bare Cu(111), reaction FC6H4NH2 → C6H5FN* + H* (by C-H scission), 0.88 nm² cell; r2SCAN+rVV10; d_TS(C–H) of the bond cleaved in the reaction 1.67 Å; lower bound on ν_imag of the transition state 985 cm^-1
Mo(110) (clean surface), reaction AlEt3 → C6H14Al* + H* (by C-H scission; AlEt3 = triethylaluminium), 1.12 nm² surface unit cell; r2SCAN+rVV10; d_TS(C–H) of the bond cleaved in the reaction 1.66 Å; lower bound on ν_imag of the transition state 783 cm^-1
W(110) (clean surface), reaction SiMe3(NHSiMe3) → C6H18NSi2* + H* (by C-H scission; SiMe3(NHSiMe3) = hexamethyldisilazane), 1.13 nm² surface unit cell; r2SCAN+rVV10; d_TS(C–H) of the bond cleaved in the reaction 1.32 Å; lower bound on ν_imag of the transition state 583 cm^-1; zero-point vibrational energy (ZPVE) correction to the transition-state energy vs separated reactants -0.15 eV
Ru(0001) (clean surface), reaction Hf(OtBu)4 → C16H35HfO4* + H* (by C-H scission; Hf(OtBu)4 = tetrakis(tert-butoxo)hafnium), 1.57 nm² surface unit cell; r2SCAN+rVV10; d_TS(C–H) of the bond cleaved in the reaction 1.55 Å; lower bound on ν_imag of the transition state 1004 cm^-1; zero-point vibrational energy (ZPVE) correction to the transition-state energy vs separated reactants -0.23 eV
bare TiN(100) slab, reaction RuCp2 → C10H9Ru* + H* (by C-H scission, on the surface's metal atoms; RuCp2 = bis(cyclopentadienyl)ruthenium), 1.16 nm² surface unit cell; r2SCAN+rVV10; d_TS(C–H) of the bond cleaved in the reaction 1.94 Å; lower bound on ν_imag of the transition state 140 cm^-1; zero-point vibrational energy (ZPVE) correction to the transition-state energy vs separated reactants -0.18 eV